Within PET-MAD-S 1.6 (machine-learned potential), the (001) face of In6Rh5 [Immm] (slab thickness = 6.8 Å) is found to have a specific surface energy of 1.21 J m-2.

Within r2SCAN, the (11-20) face of IrRu3 [P-6m2] (slab thickness = 8.1 Å) is found to have a workfunction of 4.53 eV.

Within PBEsol, Pb substituting for Ga in AgGaO2 [Pna21] (1 in 8) is found to have a substitution energy E_sub of 2.99 eV.

A neutral Cu vacancy (site 2 of 4) in AuCu7Sn8 [P-3m1] (48-atom cell, from the pure elements) was studied in optB88-vdW (remark: doubtful: it includes the strain energy of another functional's geometry), where its defect formation enthalpy ΔH_f equals 0.07 eV.

Within N12, a neutral Ge-on-Ga antisite (Ge_Ga) (site 3 of 3) in Ga4Zn3Sr2Ge [P-4m2] (cell size N_atoms = 30) is found to have a density of electronic states g(E) within roughly 0.4 eV on either side of the Fermi level of 0.320 states/eV per atom.

The (11-20) face of Al2In3P4Sb [R3m] (slab thickness = 8.3 Å) was studied in mBEEF, where its electron affinity (EA) equals 4.03 eV.

The (11-20) face of NbRbCl6 [R-3] (slab thickness = 9.4 Å) was studied in MS0, where its electron affinity (EA) equals 5.05 eV.

Within PBEsol+SOC, the (110) face of CsCl-type uranium monoantimonide (slab thickness = 7.8 Å) is found to have a specific surface energy of 0.98 J m-2.

Within PBEsol, the (11-20) face of In8AuPd6 [R-3] (slab thickness = 7.8 Å) is found to have a workfunction of 4.47 eV.

FeK2O6I [Fm-3m] was studied in PBEsol (remark: not the ground state; doubtful: the moment doesn't fit the electron count, so bands are partly filled on this k-mesh), where its largest local magnetic moment (spin contribution) equals 3.778 μ_B.

The (110) face of Mo5Ta4Ti [P4/mmm] (slab thickness = 4.5 Å) was studied in PET-OMAD-S (machine-learned potential), where its specific surface energy equals 2.72 J m-2.

Within optB88-vdW, the (100) face of TaZrSi [P4/nmm] (slab thickness = 5.7 Å) is found to have a density of electronic states g(E) within roughly 0.2 eV on either side of the Fermi level of 1.152 states/eV per atom.

Within r2SCAN+SOC, the (110) face of Hf3SiC [Cmcm] (slab thickness = 13.0 Å) is found to have a workfunction of 3.60 eV.

Within HISS, Ru2Ba6N6O [R-3] is found to have a largest local magnetic moment (spin contribution) of 0.899 μ_B.

A substitutional Ga impurity at the Pt site (Ga_Pt) in CaF2-type platinum dialuminide (1/16 substitution) was studied in PET-OMat-S (machine-learned potential), where its substitution energy E_sub equals 2.24 eV.

The (010) face of PdMo2Hf3 [Cmmm] (slab thickness = 6.9 Å) was studied in r2SCAN+SOC, where its density of electronic states g(E) within roughly 0.2 eV on either side of the Fermi level equals 1.038 states/eV per atom.

Within r2SCAN, the (001) face of Au2ScSi [Cmcm] (slab thickness = 10.4 Å) is found to have an average distance from each atom to its closest neighbor of 2.541 Å, an extent of the slab's atomic coordinates along the surface normal of 9.300 Å and a separation of the closest pair of atoms of 2.355 Å.

Within TASK, zinc diarsenide [Pna21] is found to have a strong-absorption onset (α = 10 μm⁻¹) of 2.383 eV, a 589 nm reflectivity of 31.70 %, a RI at 589 nm of 3.577, an optical constant k at λ = 589 nm of 0.033, a RI at 193 nm of 2.071 and an optical constant k at λ = 193 nm of 2.510.

YGe2TaO8 [I-4m2] was studied in PBEsol, where its E_form equals -2.49 eV per atom.

Within HISS+SOC, Rh3Ca2As [R-3m] is found to have a density of electronic states g(E) within roughly 0.4 eV on either side of the Fermi level of 0.354 states/eV per atom.

Within r2SCAN, the (110) face of CoFe2Mn [Pmm2] (slab thickness = 10.2 Å) is found to have a specific surface energy of 2.40 J m-2.

Within HSE06, the (11-20) face of Al2NiPtTi2 [P-6m2] (slab thickness = 4.3 Å) is found to have a computed E_g of 0.00 eV.

CdNaSb [P4/nmm] was studied in HSE06, where its computed largest eigenvalue gap in the neighborhood of the Fermi level equals 0.772 eV and its computed E_LUMO − E_HOMO equals 0.772 eV.

Within PBEsol, the (100) face of Al2Cu5Si [I4/mmm] (slab thickness = 9.4 Å) (remark: doubtful) is found to have a density of electronic states g(E) within roughly 0.2 eV on either side of the Fermi level of 0.384 states/eV per atom.